First-principles data

With DFT-LDA, we obtain for a (010) slab of sinoite (Si₂N₂O) (film thickness 5.5 Å) an average nearest-neighbor distance of 1.628 Å, a height difference between the highest and lowest nuclei in the film of 4.190 Å and a shortest interatomic contact of 1.605 Å. Calculations on a neutral C-on-N antisite in Hf4Al2CN (P-3m1) (32-atom cell, from the pure elements) with PET-OMat-S (machine-learned potential) yield a defect formation enthalpy ΔHf of 1.23 eV. With DFT-LDA, we obtain for Cr2O3 (R-3c) a calculated largest eigenvalue gap in the neighborhood of the Fermi level of 1.165 eV and a calculated energy gap between occupied and unoccupied states of 1.165 eV. Measurements on Cr2O3 (R-3c) find a band gap of 3.3 eV (crystalline). Calculations on scheelite-type RbTcO₄ with HSE06 hybrid DFT yield a calculated minimum direct energy gap of 4.910 eV.